Calculated properties

When a surface As atom (bonded to 3 Ga, and to Zr of the adsorbate; 0.1 Å below the adsorbate-free surface's top heavy atom) beside intact adsorbed ZrCp(NMe2)3 on bare (110) face of GaAs (surface coverage 0.74 nm⁻²) is calculated with PBEsol ΔSCF on r2SCAN+rVV10 geometries (remark: its lab check passed, but had no case like this; its calibration, in a metal, may not carry over), the core-level As 3d5/2 binding energy (from the vacuum level of the adsorbate-free surface, calibrated to one measured line) is 45.43 eV.
We ran BEEF-vdW on rev-vdW-DF2 geometries on an ordered monolayer of the thiol C6H5F9S (R-SH → RS* + H*, R = 1H,1H,2H,2H-perfluorohexyl, H* on a surface anion) on bare (-111)-oriented monoclinic ZrO₂ surface (surface density 3.38 molecules per nm², 3 in each cell) (remark: not checked against measurements; protons moved, so the layer isn't quite the equation's product) and found that its reaction energy per molecule (from the uncoated surface and the gas, negative if favourable) is -1.32 eV.
When the V_Ti–O complex in TiTaN₂ [I4₁/amd, #141] (O next to 1 Ti, 2 Ta and 3 N) is calculated with DFT (r2SCAN) (remark: the real crystal is probably full of vacancies, unlike this ideal one; rough, from a coarse k-mesh), the relaxation volume is 4.7 Å³.
When an adatom of Ti on free-standing monolayer WSe2 (2H) under 2% biaxial compression is calculated with hybrid DFT (HSE06) (remark: the same atoms are lower as another defect; not checked against measurements), the binding energy of the free neutral atom to the sheet (positive if bound) is 0.97 eV.
When the O-O-bond-conserving cleavage of the Si-N bond of Si(OH)₃-N(SiH₃)₂ by H₂O₂ in water (cluster model of silicon nitride) (microsolvated by 3 extra waters, 1 mol/L etchant, associative route) is calculated with ωB97M-V/C-PCM//B3LYP-D4 (remark: this method missed its lab check), the Gibbs energy of the reactant complex relative to the separated reactants (25 °C) is 14.9 kJ/mol, the Gibbs energy of the first intermediate relative to the separated reactants (adduct, 25 °C) is 87.9 kJ/mol, the Gibbs energy of the second transition state relative to the separated reactants (H transfer, 25 °C) is 106.3 kJ/mol, the Gibbs energy of the second intermediate relative to the separated reactants (adduct, 25 °C) is 45.5 kJ/mol, the Gibbs energy of the third transition state relative to the separated reactants (Si-N breaks, 25 °C) is 48.0 kJ/mol and the Gibbs energy of the product complex relative to the separated reactants (25 °C) is 11.6 kJ/mol.
We ran DFT-PBEsol on RuSi [Pm-3m] (in shear on (110) along [1-11], other stresses relaxed) (remark: the same calculation in r2SCAN missed its lab check; in r2SCAN an instability sets in before the peak) and found that its ideal shear strength (first peak of the true stress) is 18.6 GPa.
When an adsorbed titanium cluster of 4 atoms on clean NiAl(110) (lowest in energy among the heaped or upright isomers) is calculated with r2SCAN+rVV10, the shortest Ti-Ti distance within the cluster is 2.59 Å, the shortest distance to a surface Ni atom is 2.43 Å, the net Bader charge on the cluster is 1.93 e, the net Hirshfeld spin moment on the cluster is 3.8 μB and the adhesion energy against the free cluster frozen in this shape (positive if bound) is 8.93 eV.
We ran DFT (r2SCAN) on a defect pair of a Si dopant on a Hf site and a Nb dopant on a Hf site in baddeleyite-type HfO₂ (spin-polarized, total moment 1 μB at charge state +2 and 0 μB at charge state +1) (remark: the same atoms are lower as another defect; one charge would lose its carrier to a band; the host also self-traps holes; from an extrapolated curve; such barriers missed their lab check, and real ones can be far lower) and found that its classical capture barrier from the configuration-coordinate curves (hole capture at charge +1) is 0.30 eV and its Marcus capture barrier (hole capture at charge +1) is 0.32 eV.